Simulation summary

CrB-type yttrium monosilicide (space group Cmcm, orthorhombic); r2SCAN; net moment 0.00 μB per atom
PtTl gate on a-HfO2; r2SCAN (remark: a learned potential made the glass); work function of the parted electrode 3.83 eV; unrelaxed work of separation 0.401 J/m²